DFT results

Sn2S2SeTe (P3m1), +2% biaxial strain in the (0001) plane by PBE+D3(BJ) -> lattice parameter a 3.875 angstrom, unit-cell parameter c 11.78 angstrom, calculated density 5.507 g/cm³, average nearest-neighbor distance 2.712 angstrom, shortest S nearest-neighbour distance 2.646 angstrom, longest center-to-vertex distance in the S coordination polyhedron 2.647 angstrom
2H-molybdenum ditelluride, -1% [112̄0] uniaxial strain by rev-vdW-DF2 -> strain energy E_s 0.996 meV atom⁻¹, σ_uniaxial (tensile > 0) -1.214 GPa
Mn6GaSn (P-6m2), spins alternating (0001) planes by vdW-DF -> near-Fermi-level density of states (DOS, window half-width ≈ 0.2 eV) 0.767 states/eV per atom, degree of spin polarisation around E_F -11.44 %, max. atomic spin moment m_s 2.042 μ_B
CrPtSe₂ (P3̄m1) by PBE -> calculated electronic band gap 0.0 eV